Within PBEsol, Ni₂AgAl (Fm-3m, cubic) (keeping the Ni₂GaAl lattice) is found to have a calculated bandgap energy of 0.00 eV.

Na4MnTe2Cl2 (I4/mmm) was studied in PBE (remark: not the ground state), where its magnetization M equals 0.55 μ_B/atom.

Within PBEsol, RuCoNi (P3m1, trigonal) (+3% biaxial strain parallel to (0001)) is found to have a cell volume per atom of 12.0 Å³ per atom.

Within PBE, K₃W₄O₁₂ (Im-3m, cubic) (pressurized to 16 GPa) (remark: doubtful) is found to have a N(E) within ~0.4 eV of E_F of 0.167 states/eV per atom.

TiPdTe₂S₂ (P2/m, monoclinic) was studied in PET-OMat-S (machine-learned potential), where its formation energy equals -0.54 eV per atom.

HAlS₂ (Pnma, orthorhombic) was studied in PBE (remark: doubtful: it relaxed to a cell whose proportions differ from the given one's by over 8%), where its formation energy equals -0.78 eV per atom.

TaNbN2 (Pmma) was studied in PBEsol, where its cell volume per atom equals 10.4 Å³ per atom.

Within PBEsol, Li₂VSe₂ (P-4m2, tetragonal) (antiferromagnetic order between adjacent (110) planes) is found to have a cell volume per atom of 20.2 Å³ per atom.